Simulation summary

| compound | system | method | remark | result |
|---|---|---|---|---|
| amorphous SiO2 with 4.1 OH/nm² | MoCl5 adsorbed on a full inhibitor layer of butyltrihydroxysilane (bound by Si(nBu)(OH)3 + H* → SiC4H11O2* + H2O; 2.8 per nm²), less one molecule per cell,, in-plane cell area 1.45 nm² | transition-state theory on optB88-vdW//r2SCAN+rVV10 | not checked against measurements; one patch of a glass that a learned potential made; the slab has a lower form; with estimated vibrations | Arrhenius E_des for intact molecular desorption at 400 °C 1.50 eV; log10[k_des,mol (s⁻¹)] at 250 °C 4.2; log10[k_des,mol (s⁻¹)] at 400 °C 7.4; log10[k_des,mol (s⁻¹)] at 550 °C 9.5 |
| amorphous Al2O3 with 7.2 OH/nm² | B2H6 adsorbed, in-plane cell area 1.11 nm² | transition-state theory on rev-vdW-DF2//r2SCAN+rVV10 | not checked against measurements; includes a surface proton's move; one patch of a glass that a learned potential made; the slab has a lower form | Arrhenius E_des for intact molecular desorption at 250 °C 0.33 eV; log10[k_des,mol (s⁻¹)] at 150 °C 11.2; log10[k_des,mol (s⁻¹)] at 250 °C 11.9; log10[k_des,mol (s⁻¹)] at 350 °C 12.4; log10[k_des,mol (s⁻¹)] at 450 °C 12.8 |
| a-Si3N4 with 4.3 NH2/nm² and 4.3 NH/nm² | SiH3Cl adsorbed, in-plane cell area 1.16 nm² | transition-state theory on ωB97M-V//r2SCAN+rVV10 | not checked against measurements; one patch of a glass that a learned potential made; the slab has a lower form | Arrhenius E_des for intact molecular desorption at 250 °C 0.75 eV; log10[k_des,mol (s⁻¹)] at 150 °C 8.0; log10[k_des,mol (s⁻¹)] at 250 °C 9.8; log10[k_des,mol (s⁻¹)] at 350 °C 10.9; log10[k_des,mol (s⁻¹)] at 450 °C 11.7 |
| clean Ru(0001) | RuO4 adsorbed on a full inhibitor layer of aniline (bound by aniline → C6H6N* + ½ H2; 1.9 per nm²), in-plane cell area 1.57 nm² | transition-state theory on rev-vdW-DF2//r2SCAN+rVV10 | not checked against measurements; with estimated vibrations | Arrhenius E_des for intact molecular desorption at 250 °C 4.07 eV; log10[k_des,mol (s⁻¹)] at 150 °C -31.3; log10[k_des,mol (s⁻¹)] at 250 °C -22.0; log10[k_des,mol (s⁻¹)] at 350 °C -15.7 |